Simulation summary

[r2SCAN meta-GGA] θ-CuAl2 with S substituted on Al sites at the (101)[010] symmetric tilt grain boundary, replacing Al at the most compressed boundary site, coverage of one solute atom per 0.92 nm² (remark: not checked against measurements; a lower structure of the clean boundary exists; the solute relaxes over 1 Å off that site): segregation energy from a substitutional site in bulk CuAl2 (negative if bound) = -0.22 eV
[r2SCAN meta-GGA] S substituting for Cu at the coincidence interface of Al-terminated θ-CuAl2(001) with O-terminated α-quartz SiO2(0001), substituting for Cu 1.6 Å from the interface plane, one solute atom per 1.08 nm², matched at 3:5 surface cells, rotated by 15°, SiO2 strained by 3.5% and -0.4% (remark: not checked against measurements; an idealized interface, with no sites tried inside the SiO2; the partner has distorted; the solute relaxes over 1 Å off that site): segregation energy from a substitutional site in bulk CuAl2 (negative if bound) = -1.29 eV